Calculated properties

formula; space group; case; method; remark; formation energy E_f [eV]
tetragonal TiCo4Al3; I4/mmm, tetragonal; neutral Ti-site vacancy (V_Ti), 32-atom supercell, elemental reference states; PBEsol; -; 3.28
monoclinic In2GaN3; Cc, monoclinic; neutral O in an interstitial position (O_i), 36-atom supercell, elemental reference states; PBEsol; -; 0.86
tetragonal In3SbSe2; I4/mmm, tetragonal; neutral antisite Se on the Sb sublattice (Se_Sb), 30-atom supercell, elemental reference states; HSE06; doubtful: it includes the strain energy of another functional's geometry; -0.69
orthorhombic AuCu; Pmma, orthorhombic; neutral Cu-site vacancy (V_Cu), Cu-rich environment, 32 atoms per supercell; r2SCAN; -; 0.53
monoclinic Cd5ZnS3Se3; Pm, monoclinic; neutral interstitial Cd (Cd_i), 24-atom supercell, elemental reference states; HSE06; doubtful: it includes the strain energy of another functional's geometry; 3.01
tetragonal Cs3CdCl5; I4/mcm, tetragonal; neutral Cs-site vacancy (V_Cs) (8-fold site), 36-atom supercell, elemental reference states; AM05; doubtful: it includes the strain energy of another functional's geometry; 5.20
CdSnSiO5; C2/c; neutral Si vacancy, 48-atom cell, from the pure elements; HSE06; -; 13.48
triclinic Pb7S5Se2; P-1, triclinic; neutral interstitial Pb (Pb_i), 28-atom supercell, elemental reference states; r2SCAN; -; 2.65
BeCdZn2S4; R3m; neutral Cu interstitial, 32-atom cell, from the pure elements; r2SCAN; -; 2.79
orthorhombic Y5Rh2Pt; Fmmm, orthorhombic; neutral antisite Pt on the Rh sublattice (Pt_Rh), 32-atom supercell, elemental reference states; PBEsol; -; -0.79
monoclinic HgZn2Te3; Pm, monoclinic; neutral interstitial Te (Te_i), 24-atom supercell, elemental reference states; r2SCAN; -; 2.44
rhombohedral GeSi11; R3, rhombohedral; neutral Si-site vacancy (V_Si) (site 3 of 7), Si-rich environment, 48 atoms per supercell; HSE06; doubtful: it includes the strain energy of another functional's geometry; 4.30
tetragonal CeScSb; I4/mmm, tetragonal; neutral Sc-site vacancy (V_Sc), 30-atom supercell, elemental reference states; PBEsol; -; 0.86
monoclinic Sc3MoN4; P2/c, monoclinic; neutral Mo-site vacancy (V_Mo), 32-atom supercell, elemental reference states; PET-MAD-S 1.6 (machine-learned potential); -; 2.57
rhombohedral Mo2CrMn3; R-3m, rhombohedral; neutral antisite Mn on the Mo sublattice (Mn_Mo), 24-atom supercell, elemental reference states; r2SCAN; doubtful; -1.32
orthorhombic SnZnSe2; Pmmn, orthorhombic; neutral Se-site vacancy (V_Se) (4-fold site), 32-atom supercell, elemental reference states; MACE-MPA-0 (machine-learned potential); -; 2.50
triclinic MgPb3Sn2Te6; P-1, triclinic; neutral Te-site vacancy (V_Te) (next to 2 Mg, 3 Pb and 1 Sn), 36-atom supercell, elemental reference states; optB86b-vdW; doubtful: it includes the strain energy of another functional's geometry; 2.28
cubic SrAuBi; F-43m, cubic; neutral antisite Bi on the Au sublattice (Bi_Au), 24-atom supercell, elemental reference states; GAM; -; 1.71
rhombohedral Ge7C; R3m, rhombohedral; neutral Ge-site vacancy (V_Ge) (site 1 of 3), biaxially strained by -1.6% in the (111) plane, supercell of 32 atoms, germanium-rich; LDA; doubtful: it includes the strain energy of another functional's geometry; 2.03
Ca3PdIn3Ge2; P31m; neutral In vacancy, 27-atom cell, from the pure elements; SOGGA; doubtful: it includes the strain energy of another functional's geometry; 1.83
tetragonal AuCu2Zn; P4/mmm, tetragonal; neutral Cu-site vacancy (V_Cu), 32-atom supercell, elemental reference states; r2SCAN; -; 0.56
trigonal SnPt2SSe5; P3m1, trigonal; neutral Se-site vacancy (V_Se) (site 2 of 5), 36-atom supercell, elemental reference states; rVV10; -; 1.86
monoclinic Pb5SnS2Te4; Pm, monoclinic; neutral antisite Pb on the Te sublattice (Pb_Te) (site 3 of 4), 24-atom supercell, elemental reference states; SevenNet-0 (machine-learned potential); -; 1.36
VIr6Rh; P4/mmm; neutral H interstitial, 32-atom cell, from the pure elements; PBEsol; -; 0.44
RbAgSiF6; P312; neutral O interstitial, 27-atom cell, from the pure elements; PBEsol; -; 1.46
trigonal ordered Mg0.5Hg0.25Zn0.25S; P3m1, trigonal; neutral F in an interstitial position (F_i), 32-atom supercell, elemental reference states; vdW-DF2; doubtful: it includes the strain energy of another functional's geometry; -2.52
monoclinic Ca2VO3; C2/m, monoclinic; neutral O-site vacancy (v_O) (next to 3 Ca and 3 V), 48-atom supercell, elemental reference states; PBEsol; -; 5.80
monoclinic ordered PtS1.5Se0.5; Pm, monoclinic; neutral Pt-site vacancy (V_Pt) (next to 5 S and 1 Se), 24-atom supercell, elemental reference states; LDA; doubtful: it includes the strain energy of another functional's geometry; 3.68
orthorhombic KH2N; P21212, orthorhombic; neutral H-site vacancy (V_H), 32-atom supercell, elemental reference states; HSE06; doubtful: it includes the strain energy of another functional's geometry; 2.33
trigonal Ti4V2C3N3; P3m1, trigonal; neutral interstitial C (C_i), 48-atom supercell, elemental reference states; PET-OMat-S (machine-learned potential); -; 5.14
monoclinic BiIn2SbTe6; Cm, monoclinic; neutral antisite Te on the In sublattice (Te_In) (site 2 of 2), 30-atom supercell, elemental reference states; r2SCAN+rVV10+SOC; doubtful: it includes the strain energy of another functional's geometry; 1.53
orthorhombic KLaTi2O6; Imm2, orthorhombic; neutral antisite K on the La sublattice (K_La), 40-atom supercell, elemental reference states; PBEsol; doubtful; 7.31